Computed values

Calculations on the reaction Si(CH3)(OC(CH3)(CHC(CH3)(O)))* → acac* + SiCH3* on Ru(0001) (acac: acetylacetonate) with RPBE//rev-vdW-DF2 (remark: not checked against measurements) yield a reaction energy E_rxn, non-interacting separate adsorbates of -0.18 eV. With optB88-vdW//r2SCAN+rVV10, we obtain for the reaction O-H* + SiMe2Cl2 → O-SiMe2Cl* + HCl (SiMe2Cl2 = dichlorodimethylsilane) on methylated a-SiO2 (SiOCH model) with 2.8 Si-CH3 and 1.4 OH per nm² (slab cell with a surface area of 1.45 nm²) (remark: r2SCAN+rVV10 missed its lab check on barriers; one patch of a glass that a learned potential made; the slab may have a lower form) a ΔE‡ (from the adsorbed state) of 1.14 eV and an apparent barrier (transition state vs. separated reactants) of 0.37 eV. Calculations on an O atom (bonded to 1 In and 2 Zn; 3.35 Å from the defect) at interstitial H (charge -1; as a hydroxyl; nearest metals Zn at 2.5 Å, In at 2.6 Å, Zn at 2.6 Å, Zn at 2.9 Å and Zn at 3.0 Å) in non-crystalline In–Ga–Zn oxide with [In]:[Ga]:[Zn] = 1:1:2 with LAK on r2SCAN geometries (remark: such values missed their lab check; a learned potential made the glass; it may ionize in a larger cell; metals trap two of the electrons, and in HSE06 such forms are almost never as stable as charge +1; includes a lasting rearrangement of the glass) yield a NQCC C_Q for ¹⁷O of -3.18 MHz. With a collision-limit estimate on CCSD(T)//PBE0-D3(BJ), we obtain for the gas-phase reaction NHCl2 → NHCl + Cl (remark: not checked against measurements) an upper bound on log10(k∞/s⁻¹) at 200 °C of -4.6, an upper bound on log10(k∞/s⁻¹) at 300 °C of -0.8 and an upper bound on log10(k∞/s⁻¹) at 400 °C of 1.8. With PBE0-D3(BJ) on r2SCAN+rVV10 geometries, we obtain for one H2 molecule in borophosphosilicate glass with three B and two P to 14 Si (modelled as Si28B6P4O75) (at one cell's lowest site, centred 3.06 Å from the nearest atom of the undisturbed glass, closest contact H to O 2.73 Å) (remark: not checked against measurements; the glass is a bond-switching model) a gas insertion energy E_ins (w.r.t. the free gas, negative for binding) of -0.18 eV. With transition-state theory on rev-vdW-DF2//r2SCAN+rVV10, we obtain for the etch step (*Si)2(*SiF)SiF + HF(g) → (*Si)2SiF2 + *SiHF (HF breaking the Si-Si dimer bond; doped with P; P in place of a subsurface Si, two bonds from the site) on F-Si(100) surface (2×1, 1 F on each dimer atom) (1.18 nm² slab model) (remark: r2SCAN+rVV10 missed its lab check on barriers; a state is metallic, and so sensitive to the k-mesh; for very heavy doping, and the dopant's effect is uncertain by about 0.1 eV) a base-10 logarithm of the reaction rate in s⁻¹ per unoccupied site, starting from the gaseous reactant at 1 Torr and 25 °C of -14.7, a base-10 logarithm of the reaction rate in s⁻¹ per unoccupied site, starting from the gaseous reactant at 1 Torr and 250 °C of -7.0, a base-10 logarithm of the reaction rate in s⁻¹ per unoccupied site, starting from the gaseous reactant at 1 Torr and 600 °C of -2.8, a log base 10 of the per-second reaction rate constant of the adsorbed species at 25 °C of -10.7, a log base 10 of the per-second reaction rate constant of the adsorbed species at 250 °C of -0.8 and a log base 10 of the per-second reaction rate constant of the adsorbed species at 600 °C of 4.5. With DFT-LDA, we obtain for Pca2₁ Hf0.5Zr0.5O2 with In on 3.12% and Ta on 3.12% of the cation sites (unstressed, one Hf15Zr15InTaO64 SQS, uniform polarization inversion, polar → tetragonal → reversed polar) (remark: the same calculation in r2SCAN+rVV10 missed its lab check; real films switch at far lower fields) an intrinsic E_c from the steepest slope of the path (forward) of 14.5 MV/cm and a theoretical intrinsic coercivity from the steepest slope of the polarization-reversal path, backward of 14.5 MV/cm. Calculations on Ge (Fd-3m) with P on 1.56% of the Ge sites (6.8×10²⁰ cm⁻³) (periodic array of neutral dopants, at the undoped r2SCAN lattice, no spin-orbit coupling, conduction band edge taken at L) with TASK on r2SCAN geometries (remark: not checked against measurements) yield a VBM energy of the doped crystal relative to the pristine VBM, after alignment at the host cores of -0.072 eV, an unfolded spectral weight of the valence band maximum of 99 %, a fraction of the valence band edge state on phosphorus of 1.2 %, a shift of the conduction band minimum on doping, referenced to the host atomic cores of -0.106 eV, a fraction of spectral weight preserved at the conduction band edge of 96 % and a percentage contribution of phosphorus to the conduction band minimum (CBM) of 2.4 %.